Calculated properties

DFT (r2SCAN) gives interstitial Ag in NaGaO2 in Pbca an E_bind (single Ag interstitial) of -3.63 eV, a ΔV_rel(Ag_i) of 20.8 Å³ and a change in total cell magnetisation on addition of one silver atom of 0.00 Bohr magnetons.

DFT (r2SCAN) predicts that interstitial Ag in TiSiO4 in F-43m has an E_bind (single Ag interstitial) of -2.56 eV, a ΔV_rel(Ag_i) of -8.4 Å³ and a change in total cell magnetisation on addition of one silver atom of 1 Bohr magnetons.